Simulation summary

| Formula | Case | Functional | Remark | Result |
|---|---|---|---|---|
| a-In–Ga–Zn–O with cation ratio In:Ga:Zn = 1:3:6 | O atom (bonded to 1 In, 1 Ga and 2 Zn; 2.71 Å from the defect) at interstitial H (charge -1; as H on metal; nearest metals Ga at 1.6 Å, Ga at 2.0 Å, Ga at 2.9 Å, In at 3.0 Å and Zn at 3.3 Å) | LAK on r²SCAN geometries | such values missed their lab check; a learned potential made the glass; usually not the lowest form at this charge | oxygen-17 quadrupolar coupling C_Q 2.64 MHz |
| amorphous Ga-Zn oxide (Ga:Zn = 2:1) | O atom (bonded to 3 Ga and 1 Zn at 1.88 to 2.20 Å), defect-free, quenched sample 5 | LAK on r²SCAN geometries | such values missed their lab check; a learned potential made the glass | oxygen-17 quadrupolar coupling C_Q 3.32 MHz |
| a-In–Ga–Zn–O with cation ratio In:Ga:Zn = 2:1:3 | O atom (bonded to 1 In and 2 Zn; 3.89 Å from the defect) at interstitial H (charge -1; as H on metal; nearest metals Zn at 1.6 Å, In at 1.9 Å, In at 3.1 Å, In at 3.3 Å and Zn at 3.5 Å) | LAK on r²SCAN geometries | such values missed their lab check; a learned potential made the glass; usually not the lowest form at this charge | oxygen-17 quadrupolar coupling C_Q 3.42 MHz |
| glassy Ga2O3 | O atom (neighbours Ga at 1.85 Å (which has 4 O), Ga at 1.91 Å (3 O), Ga at 1.92 Å (4 O); 2.61 Å from the defect) at interstitial H (charge -1; as H on metal; nearest metals Ga at 1.5 Å, Ga at 2.2 Å, Ga at 2.7 Å, Ga at 2.8 Å and Ga at 2.9 Å) | LAK on r²SCAN geometries | such values missed their lab check; a learned potential made the glass; usually not the lowest form at this charge | oxygen-17 quadrupolar coupling C_Q 5.53 MHz; η (EFG) 0.65 |
| amorphous Ga-Zn oxide (Ga:Zn = 1:1) | O atom (bonded to 2 Ga and 1 Zn; 3.07 Å from the defect) at an O vacancy holding one H (charge +1; as H on metal; the missing O was bonded to 2 Ga and 1 Zn; nearest metals Ga at 1.8 Å, Zn at 2.0 Å, Ga at 3.1 Å, Ga at 3.5 Å and Zn at 3.6 Å) | r2SCAN | such values missed their lab check; a learned potential made the glass | oxygen-17 quadrupolar coupling C_Q 4.72 MHz; η (EFG) 0.61 |
| amorphous Ga-Zn oxide (Ga:Zn = 5:1) | O atom (bonded to 3 Ga; 3.22 Å from the defect) at an O vacancy (charge 0; the missing O was bonded to 3 Ga; nearest metals Ga at 1.2 Å, Ga at 1.7 Å, Ga at 2.6 Å, Ga at 3.1 Å and Ga at 3.1 Å) | LAK on r²SCAN geometries | such values missed their lab check; a learned potential made the glass; includes a lasting rearrangement of the glass | oxygen-17 quadrupolar coupling C_Q 5.35 MHz |
| a-In–Ga–Zn–O with cation ratio In:Ga:Zn = 5:1:3 | O atom (bonded to 3 In; 3.56 Å from the defect) at an O vacancy holding one H (charge -1; as H on metal; the missing O was bonded to 2 In and 2 Zn; nearest metals In at 1.7 Å, In at 2.0 Å, Zn at 2.3 Å, Zn at 2.9 Å and Ga at 3.6 Å) | LAK on r²SCAN geometries | such values missed their lab check; a learned potential made the glass; it may ionize in a larger cell; metals trap two of the electrons, and in HSE06 such forms are almost never as stable as charge +1 | oxygen-17 quadrupolar coupling C_Q 3.97 MHz |
| a-In–Ga–Zn–O with cation ratio In:Ga:Zn = 2:3:1 | O atom (bonded to 2 Ga and 2 Zn; 3.89 Å from the defect) at an O vacancy holding one H (charge +1; as H on metal; the missing O was bonded to 2 In and 2 Ga; nearest metals Ga at 1.9 Å, Ga at 2.4 Å, In at 2.4 Å, In at 2.8 Å and In at 3.4 Å) | r2SCAN | such values missed their lab check; a learned potential made the glass | oxygen-17 quadrupolar coupling C_Q 3.66 MHz; η (EFG) 0.82 |
| amorphous In-Ga-Zn oxide (In:Ga:Zn = 5:1:6) | O atom (bonded to 3 In and 1 Zn; 3.43 Å from the defect) at an O vacancy (charge 0; the missing O was bonded to 2 In and 2 Zn; nearest metals In at 1.6 Å, In at 1.9 Å, Zn at 2.3 Å, Zn at 2.7 Å and Zn at 2.9 Å) | LAK on r²SCAN geometries | such values missed their lab check; a learned potential made the glass; the sign means little, as η is near 1 | oxygen-17 quadrupolar coupling C_Q -1.71 MHz |
| a-InGaO (In:Ga = 1:5) | O atom (bonded to 1 In and 2 Ga; 3.54 Å from the defect) at interstitial H (charge -1; as a hydroxyl; nearest metals Ga at 2.5 Å, Ga at 2.6 Å, Ga at 2.8 Å, Ga at 3.0 Å and Ga at 3.2 Å) | r2SCAN | such values missed their lab check; a learned potential made the glass; metals trap two of the electrons, and in HSE06 such forms are almost never as stable as charge +1; includes a lasting rearrangement of the glass | oxygen-17 quadrupolar coupling C_Q 5.98 MHz; η (EFG) 0.34 |
| a-InZnO (In:Zn = 1:1) | O atom (bonded to 2 In and 2 Zn; 2.69 Å from the defect) at an O vacancy (charge 0; the missing O was bonded to 2 In and 2 Zn; nearest metals In at 1.4 Å, Zn at 1.7 Å, In at 2.6 Å, Zn at 2.7 Å and Zn at 3.0 Å) | r2SCAN | such values missed their lab check; a learned potential made the glass; it may ionize in a larger cell; the sign means little, as η is near 1 | oxygen-17 quadrupolar coupling C_Q 2.91 MHz; η (EFG) 0.98 |
| a-InZnO (In:Zn = 5:1) | O atom (bonded to 4 In at 2.08 to 2.53 Å), defect-free, quenched sample 6 | LAK on r²SCAN geometries | such values missed their lab check; a learned potential made the glass | oxygen-17 quadrupolar coupling C_Q 2.95 MHz |
| a-In–Ga–Zn–O with cation ratio In:Ga:Zn = 10:1:1 | O atom (bonded to 4 In; 2.98 Å from the defect) at an O vacancy with one H 2.3 Å away (charge -1; as H on metal; the missing O was bonded to 3 In; the metals nearest to the vacant site are In at 1.5 Å, In at 1.9 Å, In at 2.3 Å, In at 3.1 Å and In at 3.5 Å) | LAK on r²SCAN geometries | such values missed their lab check; a learned potential made the glass; it may ionize in a larger cell; metals trap two of the electrons, and in HSE06 such forms are almost never as stable as charge +1 | oxygen-17 quadrupolar coupling C_Q -0.84 MHz |
| amorphous In-Ga-Zn oxide (In:Ga:Zn = 1:4:1) | O atom (bonded to 1 In and 2 Ga at 1.81 to 2.38 Å), defect-free, quenched sample 8 | LAK on r²SCAN geometries | such values missed their lab check; a learned potential made the glass | oxygen-17 quadrupolar coupling C_Q 3.88 MHz |
| a-In–Ga–Zn–O with cation ratio In:Ga:Zn = 1:2:1 | O atom (bonded to 2 Ga and 1 Zn; 2.74 Å from the defect) at an O vacancy (charge 0; the missing O was bonded to 2 Ga and 1 Zn; nearest metals Ga at 1.6 Å, Ga at 1.9 Å, Zn at 2.6 Å, Ga at 3.0 Å and Ga at 3.1 Å) | HSE06 on r²SCAN geometries | such values missed their lab check; a learned potential made the glass | oxygen-17 quadrupolar coupling C_Q 5.89 MHz |
| a-In–Ga–Zn–O with cation ratio In:Ga:Zn = 1:1:2 | O atom (bonded to 2 In and 1 Ga; 3.39 Å from the defect) at interstitial H (charge +1; as a hydroxyl; nearest metals Zn at 2.3 Å, Zn at 2.4 Å, Ga at 2.8 Å, Zn at 3.1 Å and Ga at 3.2 Å) | LAK on r²SCAN geometries | such values missed their lab check; a learned potential made the glass | oxygen-17 quadrupolar coupling C_Q 4.03 MHz |
| a-InZnO (In:Zn = 2:1) | O atom (bonded to 2 In and 2 Zn; 3.45 Å from the defect) at an O vacancy (charge 0; the missing O was bonded to 4 In; nearest metals In at 1.4 Å, In at 2.0 Å, In at 2.4 Å, In at 2.8 Å and Zn at 3.7 Å) | LAK on r²SCAN geometries | such values missed their lab check; a learned potential made the glass; the sign means little, as η is near 1 | oxygen-17 quadrupolar coupling C_Q -2.08 MHz |
| a-InZnO (In:Zn = 1:5) | O atom (bonded to 1 In and 2 Zn at 1.93 to 1.98 Å), defect-free, quenched sample 5 | LAK on r²SCAN geometries | such values missed their lab check; a learned potential made the glass | oxygen-17 quadrupolar coupling C_Q -3.50 MHz |
| a-In–Ga–Zn–O with cation ratio In:Ga:Zn = 3:2:1 | O atom (bonded to 2 In, 1 Ga and 1 Zn; 2.72 Å from the defect) at an O vacancy (charge 0; the missing O was bonded to 3 In and 1 Zn; nearest metals In at 1.9 Å, Zn at 1.9 Å, In at 2.1 Å, In at 3.2 Å and Zn at 3.5 Å) | HSE06 on r²SCAN geometries | such values missed their lab check; a learned potential made the glass; it may ionize in a larger cell | oxygen-17 quadrupolar coupling C_Q 3.95 MHz |
| amorphous InGaZnO4 generated with a cooling rate of 3 K/ps | O atom (bonded to 2 In, 1 Ga and 1 Zn at 1.83 to 2.33 Å), defect-free, quenched sample 6 | r²SCAN with semicore states | such values missed their lab check; a learned potential made the glass | oxygen-17 quadrupolar coupling C_Q -2.67 MHz |
| amorphous In-Ga oxide (In:Ga = 1:2) | O atom (bonded to 3 Ga at 1.87 to 2.09 Å), defect-free, quenched sample 4 | LAK on r²SCAN geometries | such values missed their lab check; a learned potential made the glass | oxygen-17 quadrupolar coupling C_Q 3.48 MHz |
| amorphous In-Ga-Zn oxide (In:Ga:Zn = 2:1:1) | O atom (bonded to 1 In, 1 Ga and 2 Zn; 2.85 Å from the defect) at an O vacancy holding one H (charge +1; as H on metal; the missing O was bonded to 3 In and 1 Zn; nearest metals In at 2.0 Å, Zn at 2.0 Å, In at 2.3 Å, In at 2.4 Å and Ga at 3.2 Å) | LAK on r²SCAN geometries | such values missed their lab check; a learned potential made the glass | oxygen-17 quadrupolar coupling C_Q 3.22 MHz |
| amorphous In-Zn oxide (In:Zn = 1:2) | O atom (bonded to 3 In and 1 Zn; 3.39 Å from the defect) at interstitial H (charge -1; as a hydroxyl; nearest metals Zn at 2.4 Å, Zn at 2.4 Å, In at 2.6 Å, In at 2.7 Å and Zn at 2.7 Å) | HSE06 on r²SCAN geometries | such values missed their lab check; a learned potential made the glass; it may ionize in a larger cell; metals trap two of the electrons, and in HSE06 such forms are almost never as stable as charge +1; includes a lasting rearrangement of the glass; the sign means little, as η is near 1 | oxygen-17 quadrupolar coupling C_Q 2.32 MHz |
| amorphous In-Ga-Zn oxide (In:Ga:Zn = 3:1:1) | O atom (bonded to 2 In and 1 Zn; to 3 In and 1 Zn without the defect; 2.23 Å from the defect) at an O vacancy (charge +2; the missing O was bonded to 3 In; nearest metals In at 2.4 Å, In at 2.5 Å, In at 3.0 Å, Zn at 3.1 Å and In at 3.2 Å) | HSE06 on r²SCAN geometries | such values missed their lab check; a learned potential made the glass | oxygen-17 quadrupolar coupling C_Q 3.30 MHz |